{"compound": "amorphous In-Zn mixed oxide with a molar In-to-Zn ratio of 2:1", "system": "O atom (bonded to 2 In and 2 Zn; 3.85 Å from the defect) at an O vacancy with one H 3.8 Å away (charge -1; as H on metal; the missing O was bonded to 3 In and 1 Zn; the metals nearest to the vacant site are Zn at 1.8 Å, In at 1.8 Å, In at 2.2 Å, Zn at 2.9 Å and In at 3.2 Å)", "method": "LAK on r2SCAN geometries", "remark": "such values missed their lab check; a learned potential made the glass; it may ionize in a larger cell; metals trap two of the electrons, and in HSE06 such forms are almost never as stable as charge +1", "¹⁷O C_Q [MHz]": 2.07}
{"compound": "4H-SiC", "system": "defect pair of an interstitial H atom and the C vacancy, k-type C site, M = 1 μB (q = +2), M = 0 μB (q = +1), metastable structure at q = +2", "method": "DD-r2SCAN + one-dimensional multiphonon theory with HSE06 coupling", "remark": "one charge is never the lowest (negative U); such values missed their lab check badly, and real capture can be far faster", "direct multiphonon hole capture cross-section at room temperature, charge state +1 [cm²]": 3.5e-17}
{"compound": "(110)-oriented germanium with hydrogen surface termination outside the reaction site", "system": "band of the bend of GeH bonded to four Ge (2 modes per cell) at the reacting site after the step GeH3* → GeH* + H2(g) (at two bonded surface atoms (Ge-GeH3 and Ge-H)), supercell cross-section 1.4 nm²", "method": "r2SCAN+rVV10", "remark": "not checked against measurements; the product may have lower forms", "IR intensity per cell from the dynamic dipole normal to the surface [km/mol]": 0.6}
{"compound": "H/Ir(111) with 11.8 H atoms nm⁻² adsorbed on the originally clean surface", "system": "0.76 nm^2 surface supercell", "method": "rev-vdW-DF2//r2SCAN+rVV10", "remark": "r2SCAN+rVV10 missed its lab check on level shifts", "work function [eV]": 5.59, "work function change upon surface modification [eV]": -0.18}
{"compound": "Mo2C", "space_group": "Pbcn", "system": "interstitial O, another low site, O next to 6 Mo and 2 C, 2.04 Å from the nearest ideal Mo site", "method": "r²SCAN", "net Bader charge of oxygen [e]": -1.24, "oxygen atomic volume V from Bader partitioning [Å³]": 8.3}
{"compound": "initially bare cubic TaN(100), then modified (added Cl: 1.3 per nm²)", "system": "recoil ejection of Cl from the surface, kick along the outward normal to the Cl atom, which has 1 Cl-Ta bond to the surface and is outermost, 0.77 nm² cell at 0 K", "method": "r²SCAN", "remark": "not checked against measurements", "single-point removal energy of neutral Cl with no geometry optimization [eV]": 4.68}
{"compound": "TiCl₄ coadsorbed with a pre-existing CH₃ adlayer (8.8 per nm²) on Si-terminated C54-TiSi₂(111)", "system": "cell cross-section 1.36 nm^2", "method": "rev-vdW-DF2", "remark": "may include a further rebuilding of the surface; a rough estimate, and no saddle; the path's top lies elsewhere", "penetration barrier through the adlayer, relative to the gas-phase molecule [eV]": 0.75}
{"compound": "unpassivated silicon (100) in the p(2×2) tilted-dimer structure", "system": "C atom (bonded to 2 H, N and C; C-N 1.49 Å, C-C 1.52 Å; one of 2 alike) of intact adsorbed Zr(NEtMe)4, coverage 0.42 × 10¹⁴ cm⁻²", "method": "HSE06 ΔSCF on r2SCAN+rVV10 geometries", "remark": "its lab check passed, but had no case like this; partly dissociated, with a bond stretched by over 18%", "EB(C 1s) (adsorbate-free surface E_vac = 0, calibrated to one experimental line) [eV]": 290.91}
{"compound": "tetragonal MoSi₂", "space_group": "I4/mmm", "system": "0.2 atomic percent excess molybdenum", "method": "r2SCAN + dilute-defect thermodynamics", "remark": "this method missed its lab check on diffusion in compounds; a lower path may exist; may not be converged with the cell's size", "apparent basal-plane diffusion activation energy at 300 °C, Si antisite–vacancy complex mechanism, formation plus migration [eV]": 17.55, "effective activation energy for Mo interstitial-mediated diffusion in the basal plane at 300 °C (formation + migration) [eV]": 7.27}
{"compound": "gas-phase proton-transfer reaction SiF₃NH₂ + NH₃ → SiF₂(NH₂)₂ + HF", "method": "transition-state theory with Eckart tunneling on ωB97M-V//ωB97X-D3(BJ)", "remark": "this method missed its lab check on rates", "log10 k_HPL at 100 °C (k in cm³/molecule/s)": -26.4, "log10 k_HPL at 200 °C (k in cm³/molecule/s)": -23.8, "log10 k_HPL at 300 °C (k in cm³/molecule/s)": -22.1, "log10 k_HPL at 400 °C (k in cm³/molecule/s)": -20.9}
{"compound": "wurtzite GaN", "space_group": "P6₃mc", "system": "defect pair of Ga-site Fe and Ga-site B, charge -1, spin 2, about C1 symmetry, nucleus: Ga with 4 N at 1.91 to 2.00 Å, 3.09 Å from the atom with the most spin", "method": "HSE", "remark": "the isotropic part lacks core polarization", "⁶⁹Ga isotropic hyperfine coupling [MHz]": 5.01, "Ga-69 dipolar hyperfine constant A_dip (A∥ = A_iso + 2A_dip) [MHz]": 0.59}
{"compound": "a-InGaZnO (In:Ga:Zn = 3:2:1)", "system": "O atom (bonded to 4 In; 2.53 Å from the defect) at an O vacancy holding one H (charge -1; as H on metal; the missing O was bonded to 4 In; nearest metals In at 1.9 Å, In at 2.1 Å, In at 2.4 Å, In at 2.9 Å and Ga at 3.5 Å)", "method": "HSE06 on r2SCAN geometries", "remark": "such values missed their lab check; a learned potential made the glass; it may ionize in a larger cell; metals trap two of the electrons, and in HSE06 such forms are almost never as stable as charge +1", "¹⁷O C_Q [MHz]": 2.76}
{"compound": "AlCpI2 adsorbed on Al-terminated Ni2Al3(10-11)", "method": "detailed balance with unit sticking on optB88-vdW//rev-vdW-DF2", "remark": "the same calculation in rev-vdW-DF2 missed its lab check on binding energies; an adsorbate's ring lies on the surface, and has nearly left its metal; some starts fell apart, so it may be short-lived", "lg(k_des/s⁻¹) at T = 200 °C": -11.8, "lg(k_des/s⁻¹) at T = 300 °C": -6.4, "lg(k_des/s⁻¹) at T = 400 °C": -2.7}
{"compound": "short-circuited IrAl(001)/Zn₀.₆₇Mg₀.₃₃O(0001)/IrAl(001) capacitor with a wurtzite film and Ir-terminated electrodes", "system": "abrupt-interface single-domain slab with 8 cation planes, minority cations forming ordered zigzag chains, film lattice imposed in plane on CsCl-type IrAl", "method": "RPBE on r2SCAN+rVV10 geometries", "remark": "not checked against measurements; the electrode is strained by up to 6.2%; a band edge is near the Fermi level in r2SCAN+rVV10, so carriers may spill into the film", "out-of-plane internal field E_int in the film (positive if parallel to the polarization) [MV/cm]": 4.1}
{"compound": "otherwise clean AlAs(110)", "system": "reaction Cl* + H* → HCl(g) (recombinative desorption) at two bonded surface atoms (Al-Cl and As-H), 1.36 nm² cell", "method": "transition-state theory on HSE06-D3(BJ)//r2SCAN+rVV10", "remark": "r2SCAN+rVV10 missed its lab check on barriers; the products lie above the transition state", "common logarithm of the barrier-crossing rate coefficient in s⁻¹ at 400 °C": 2.0, "common logarithm of the barrier-crossing rate coefficient in s⁻¹ at 550 °C": 4.1, "common logarithm of the barrier-crossing rate coefficient in s⁻¹ at 700 °C": 5.5}
{"compound": "gas-phase silylation reaction BBr₃ + SiH₂Cl₂ → BBr₂SiHCl₂ + HBr", "method": "PBE0-D3(BJ)//ωB97X-D3(BJ)", "remark": "not checked against measurements", "reaction enthalpy ΔHr (298 K) [kJ/mol]": 69.3}
{"compound": "Bi at the Σ5 (210)/[001] symmetric tilt GB in body-centred cubic Mo", "system": "most open Mo substitutional site, solute coverage 1/0.89 nm⁻²", "method": "r²SCAN", "remark": "this method missed its lab check", "dopant or impurity segregation energy, bulk Mo substitutional site as zero (negative if trapped) [eV]": -1.48}
{"compound": "the aqueous oxidation of the In-Sb bond of In(OH)2(H2O)-SbH2 (a cluster model of InSb) by H2O2", "system": "3 further explicit waters, etchant at 1 mol/L, multistep oxidation", "method": "LC-ωPBE-D3(BJ)/SMD//B3LYP-D4", "remark": "this method missed its lab check; includes the metal's uptake of water; the metal may hold too few waters", "ΔG(TS2) vs. separated reactants (Sb–O forming, In–Sb and O–O breaking, H transfer, 25 °C) [kJ/mol]": 127.0}
{"compound": "dissociation of adsorbed SiH₃Cl into adsorbed SiH₂Cl and adsorbed H on the Si-terminated (011) surface of IrSi (b < a < c setting) precovered with 5.1 F per nm²", "system": "cell cross-section 1.57 nm^2", "method": "harmonic transition-state theory on RPBE//rev-vdW-DF2", "remark": "it may split as it lands; the reactant is unbound in this method, so this means little", "log10 of the forward rate constant in s⁻¹ at 200 °C": 10.1, "log10 of the forward rate constant in s⁻¹ at 300 °C": 10.4, "log10 of the forward rate constant in s⁻¹ at 400 °C": 10.7}
{"compound": "additional Au atom in organosilicate glass (SiCOH) with a 25% fraction of CH₂ bridging groups", "system": "net charge 0, mean of the cells", "method": "r²SCAN", "remark": "not checked against measurements; the glass is a bond-switching model", "Em for migration 10 Å away from the lowest-energy site [eV]": 0.64}
{"compound": "bare (100) face of TiN", "system": "Si atom (bonded to 2 Cl, and to N and Ti of the surface) of intact adsorbed SiCl2, coverage 0.86 × 10¹⁴ cm⁻²", "method": "PBEsol ΔSCF on r2SCAN+rVV10 geometries", "remark": "its lab check passed, but had no case like this", "BE(Si 2p3/2) relative to the Fermi edge with single-line experimental calibration [eV]": 101.15}
{"compound": "reaction SiCl* → Cl* + Si* on Ni-terminated δ-Ni2Si(100) (axes b < a < c) precovered with 3.8 SiCl per nm²", "system": "cell cross-section 1.05 nm^2", "method": "optB88-vdW//rev-vdW-DF2", "remark": "the same calculation in rev-vdW-DF2 missed its lab check on clean surfaces' barriers", "activation energy from the adsorbed reactant [eV]": 0.64, "reverse barrier height, Eb,rev, from products at infinite separation on the surface [eV]": 0.48}
{"compound": "single Zr atom adsorbed at an A-type, square-microfaceted step of Al(111)", "method": "transition-state theory on r2SCAN+rVV10", "remark": "this method missed its lab check on barriers; the adatom is metastable, as it's lower once it enters or rearranges the surface; the prefactor is assumed, and may be tenfold off", "step-edge exchange rate per path for adatom descent at 25 °C [s⁻¹]": 9e+08, "step-edge exchange rate per path for adatom descent at 100 °C [s⁻¹]": 4.2e+09, "step-edge exchange rate per path for adatom descent at 250 °C [s⁻¹]": 2.5e+10, "step-edge exchange rate per path for adatom descent at 400 °C [s⁻¹]": 6.6e+10}
{"compound": "additional platinum atom in the amorphous Al₂O₃ matrix", "system": "lowest-energy site per supercell, averaged over supercells", "method": "DD-PBE0 on r2SCAN geometries", "remark": "not checked against measurements; a learned potential made the glass; charge or spin leaves the guest in some cells; an electronic state is unsure", "(4+/3+) charge transition level above the VBM [eV]": 1.03}
{"compound": "α-cristobalite SiO2(101) with 4.9 single silanols per nm²", "system": "reaction O-Ta(NtBu)(NEtMe)2* + H2O → O-Ta(NtBu)(NEtMe)(OH)* + HNEtMe (co-reactant's ligand exchange; following O-H* + Ta(NtBu)(NEtMe)3 → O-Ta(NtBu)(NEtMe)2* + HNEtMe; the grafted Ta is bonded to one O of the surface), 1.63 nm² cell", "method": "RPBE//r2SCAN+rVV10", "remark": "r2SCAN+rVV10 missed its lab check on barriers; a higher saddle may lie on the way; a lower path may exist; the reference surface relaxed to a lower form", "activation energy from the adsorbed state [eV]": 0.61, "ETS relative to the separated reactants [eV]": 0.35, "Ea,rev (from adsorbed products) [eV]": 0.51}
{"compound": "hexagonal La₂O₃", "system": "La-site Co, overall spin moment 3 μB when the defect charge is -1, 2 μB when it is -2, metastable arrangement when it is -2", "method": "r²SCAN", "remark": "it has rearranged away from the named sites", "configuration coordinate displacement ΔQ for the -1/-2 transition [amu^½ Å]": 6.98, "maximum atomic displacement between charge states -1 and -2 [Å]": 0.79}
{"compound": "H₃O⁺-assisted cleavage of the Zr–O bond by HF in water for the ZrF₃-OZr(OH)₃ cluster model of ZrO₂", "system": "with 3 extra waters treated explicitly, 1 mol L⁻¹ preassembled etchant, metal first coordinates the incoming group", "method": "LC-ωPBE-D3(BJ)/SMD//B3LYP-D4", "remark": "this method missed its lab check; includes the metal's uptake of water; the metal may hold too few waters; forms with a further bridge, which can be much lower, were left out", "ΔG at 25 °C from the separated reactants to the first transition state (Zr–F bond formation with hydrogen transfer) [kJ/mol]": -103.3, "free energy at 25 °C of the intermediate with the bond unbroken and a new non-aqua ligand on the metal centre, relative to the isolated reactants [kJ/mol]": -169.9, "G(TS2) − G(separated reactants) for the Zr–O bond-breaking step at 25 °C [kJ/mol]": -126.6}
{"compound": "bond cleavage in SiH₃Cl* yielding SiH₂Cl* and H* on the Co/Si-terminated (100) facet of CoSi decorated with Si adatoms at 13.7 nm⁻²", "system": "cell cross-section 1.17 nm^2", "method": "r2SCAN+rVV10//rev-vdW-DF2", "remark": "the same calculation in rev-vdW-DF2 missed its lab check on clean surfaces' barriers; the slab's lower magnetic state isn't used", "activation energy from the adsorbed reactant [eV]": 0.50, "reverse barrier height, Eb,rev, from products at infinite separation on the surface [eV]": 1.52, "ETS relative to the gas-phase reactant [eV]": 0.14}
{"compound": "AlN, layered hexagonal, buckling suppressed by constraint, cation-site dopants Be (16.7%) and Zr (16.7%)", "system": "unstressed, disorder represented by a single Al₃₂Be₈Zr₈N₄₈ quasirandom cell", "method": "HSE06 on r2SCAN+rVV10 geometries", "remark": "not checked against measurements", "valence band offset relative to the wurtzite phase (anion-aligned) [eV]": 1.17, "E_CBM − E_CBM(wurtzite), aligned at the anions [eV]": -0.64}
{"compound": "the gas-phase dissociative ionization e⁻ + SeCl(NiPr2) → Se(NiPr2)⁺ + Cl + 2 e⁻", "method": "r2SCAN-D4//ωB97X-D3(BJ)", "remark": "not checked against measurements", "thermodynamic threshold (T = 0 K) [eV]": 9.83}
{"compound": "oxidation of Ge(GeH₃)(SiH₃)(OH)–SiH₃ (SiGe model cluster) at the Ge–Si bond by CH3COOOH(aq)", "system": "3 extra explicit H2O, [etchant] = 1 M, multistep oxidation pathway", "method": "ωB97M-V/C-PCM//B3LYP-D4", "remark": "this method missed its lab check; the vibrations don't confirm a saddle; ωB97M-V's barriers for Ge and SiGe are far above those from measured etch rates", "ΔG‡(25 °C, largest rise from reactants or any earlier minimum) [kJ/mol]": 81.4, "log10(k_Eyring/s⁻¹) per bond at 25 °C with 1 mol/L etchant": -1.5}
{"compound": "monoclinic HfO₂", "system": "Hf-site Pd, charge -3, spin 1/2, about C1 symmetry, nucleus: O with 4 Hf at 2.08 to 2.32 Å, 4.56 Å from the atom with the most spin", "method": "r2SCAN on HSE06 geometries", "remark": "in a test radical the isotropic part was over 25% off the all-electron value", "a_iso(¹⁷O) [MHz]": -4.50, "¹⁷O anisotropic HFCC A_aniso (A∥ = A_iso + 2A_aniso) [MHz]": -1.03}